Simulation summary

| compound | theory | remark | result |
|---|---|---|---|
| largely disordered Mg3Ti on amorphous HfSiO4 with 4.5 O/nm² between them | r²SCAN with HSE06 band edges | a learned potential made the glass; doubtful | ΦBp 5.155 eV |
| monoclinic MoO2(10-1)/orthorhombic SrTa2O6(100) contact | r²SCAN+rVV10 with HSE06 band edges | this method failed a lab check: a barrier's change between two metals on one substrate | ΦBn 1.04 eV; ΦBp 3.76 eV |
| PtAl2/Si(110) | r²SCAN with HSE06 band edges | this method failed its lab check | ΦBn 0.71 eV; ΦBp 0.41 eV |
| monoclinic Al2O3(100) grown on cubic TiCoSb(100) | r²SCAN+rVV10 with HSE06 band edges | - | VBM of the film relative to the substrate -3.45 eV; CBM of the film relative to the substrate 1.79 eV |